- orthorhombic V4W3Al (Pmmm): r2SCAN meta-GGA fractional change in magnetic moment per fractional change in volume 11.6, bulk modulus 226 GPa
- orthorhombic NbVW2S8 (Pmm2): r²SCAN+rVV10 fractional change in magnetic moment per fractional change in volume 2.05, bulk modulus 41.6 GPa
- orthorhombic MnPt2 (Cmcm): r2SCAN meta-GGA fractional change in magnetic moment per fractional change in volume 0.48, bulk modulus 201 GPa
- orthorhombic MnPt3Cu (Cmcm): r2SCAN meta-GGA fractional change in magnetic moment per fractional change in volume 0.52, bulk modulus 207 GPa
- tetragonal TiNbSb (I4/mmm): r2SCAN meta-GGA fractional change in magnetic moment per fractional change in volume 8.78, bulk modulus 108 GPa
- V5RhPt4 (P4/mmm): r2SCAN meta-GGA fractional change in magnetic moment per fractional change in volume 4.98, bulk modulus 221 GPa
- tetragonal La4PdAu (P4/mcc): r2SCAN meta-GGA fractional change in magnetic moment per fractional change in volume 0.40, bulk modulus 47.5 GPa
- tetragonal Hf3RuCu2 (P4/mmm): r2SCAN meta-GGA fractional change in magnetic moment per fractional change in volume 0.56, bulk modulus 158 GPa
- Ba4GaNb3O12 (Im-3m): r2SCAN meta-GGA fractional change in magnetic moment per fractional change in volume 0.41, bulk modulus 174 GPa
- tetragonal Mn2CoIr (I-4m2): r2SCAN meta-GGA fractional change in magnetic moment per fractional change in volume 0.83, bulk modulus 157 GPa
- rhombohedral Ag6ZrF12 (R-3): r2SCAN meta-GGA fractional change in magnetic moment per fractional change in volume 0.03, bulk modulus 59.9 GPa
- hexagonal Sc3Zr3MnTe2 (P-62m): r2SCAN meta-GGA fractional change in magnetic moment per fractional change in volume 1.48, bulk modulus 71.8 GPa